With the learned potential PET-MAD, at its own relaxed structure and not DFT's, we obtain for Pb3Rh in P63/mcm, #193 a volume, as a learned potential alone relaxes it of 26.62 Å³ per atom, a formation energy, as a learned potential alone relaxes it of -0.029 eV per atom and an energy above rivals, as a learned potential alone relaxes it of 86 meV per atom. Calculations on PbPtBa3 in Pm-3m, #221 with the learned potential PET-MAD, at its own relaxed structure and not DFT's yield a volume, as a learned potential alone relaxes it of 42.10 Å³ per atom, a formation energy, as a learned potential alone relaxes it of -0.711 eV per atom and an energy above rivals, as a learned potential alone relaxes it of 111 meV per atom. Calculations on SrTeIF in P4/nmm, #129 with a learned potential, which relaxed it where DFT didn't yield a volume, as a learned potential alone relaxes it of 28.56 Å³ per atom, a formation energy, as a learned potential alone relaxes it of -2.321 eV per atom and an energy above rivals, as a learned potential alone relaxes it of 50 meV per atom. With a learned potential, which relaxed it where DFT didn't, we obtain for ordered Cs0.5Li0.5Au in P4/nmm, #129 a volume, as a learned potential alone relaxes it of 29.75 Å³ per atom, a formation energy, as a learned potential alone relaxes it of -0.122 eV per atom and an energy above rivals, as a learned potential alone relaxes it of 199 meV per atom.